DFT results

According to PET-OMat-S+D3(BJ) (machine-learned potential), triclinic C6H8Al2O4 in P-1 (at 6 GPa) has a volume per atom of 8.1 Å³ per atom.
At the r2SCAN level, hexagonal Cs4KRbSb2 in P-62m shows a volume per atom of 52.3 Å³ per atom.
According to PET-OMat-S (machine-learned potential), monoclinic Ge2Te7Ti2 in C2/m has a volume per atom of 32.0 Å³ per atom.
According to r2SCAN, orthorhombic GeO4W in Pnna (+1% biaxial strain in the (001) plane) has a volume per atom of 13.3 Å³ per atom.